| Crystal | Space group | Case | Theory | Remark | Result | lab value |
|---|---|---|---|---|---|---|
| sodium lithium sulfate (NaLiSO4) | P212121, no. 19 | - | r2SCAN | without LO-TO splitting | maximum zone-center phonon frequency (no LO-TO splitting) 1184 cm-1 | - |
| Li3Se (lithium selenide) | P63/m, no. 176 | - | r2SCAN | - | mean atomic volume 17.1 Å^3/atom | - |
| Pt4B | Pmma | - | r2SCAN | - | formation enthalpy -0.17 eV/atom | - |
| LiLaI2 | P-6m2 | - | r2SCAN | - | density ρ 5.51 g/cm³; energy relative to competing phases 43 meV/atom; cohesive energy E_c 3.29 eV/atom; DOS at E_F 0.23 per eV per atom | - |
| ammonium fluoride (NH4F) | P63mc, no. 186 | - | r2SCAN+rVV10 | - | density ρ 1.02 g/cm³; energy relative to competing phases 5 meV/atom; cohesive energy E_c 3.46 eV/atom | density 1.015 g/cm³ (solid, 298 K) |
| Li-Ir-Pt-Al compound LiIrPtAl | P4/nmm, no. 129 | - | r2SCAN | - | mean atomic volume 12.9 Å^3/atom | - |
| Nb3Ni2Rh4B6 (niobium nickel rhodium boride) | P1, no. 1 | - | r2SCAN | - | spin polarization of the current (negative for minority spin) 0.0 %; smallest principal plasma frequency 1.49 eV; maximum plasma frequency over all directions 1.81 eV; resistivity–MFP product 40.9 10⁻¹⁶ Ω m²; best-axis resistivity scaling figure of merit ρ_0 × λ 34.9 10⁻¹⁶ Ω m²; ρλ along the worst axis 59.0 10⁻¹⁶ Ω m² | - |
| ZnBe2S3 (zinc beryllium sulfide) | Imm2, no. 44 | temperature: 300, bands: hse06, carriers: holes, doping: 19 | AMSET (r2SCAN's bands fitted to HSE06's, with spin-orbit coupling) | - | μ_p at 300 K from AMSET 80 cm² V⁻¹ s⁻¹; hole mobility μ_h at 300 K along the second-highest-mobility axis (AMSET) 58 cm² V⁻¹ s⁻¹; polar optical phonon (POP) fraction of intrinsic hole scattering at 300 K 90 %; inverse hole lifetime due to polar phonons in the impurity-free crystal at 300 K 32.2 per ps; μ_p from AMSET at 300 K and 10¹⁹ holes/cm³ 40 cm² V⁻¹ s⁻¹; σ (p = 10¹⁹ cm⁻³, 300 K, AMSET) 64 S/cm | - |